First-principles data

Zn2CdMgTe4 (No. 8), (001) in-plane biaxial strain of +1.5% | DFT (PBE) | longest Te–X distance (X = first-shell neighbor): 2.875 Å | out-of-plane strain normal to (001): -1.462 %
HfNF (F-43m) | r2SCAN meta-GGA | lowest ω_opt(Γ) (< 0 if imaginary): 254.5 1/cm
ordered AlP0.5Sb0.5 (No. 156), -0.5% axial strain in the [11-20] direction | HSE06@PBE | calculated direct band gap: 0.909 eV
ZnIn2S4, sheet, +1.5% uniaxial strain along a shortest lattice vector | PET-OMat-S (machine-learned potential) | E(ε) − E(0): 0.873 meV atom⁻¹ | in-plane uniaxial stress (+ tensile, − compressive): 1.089 N/m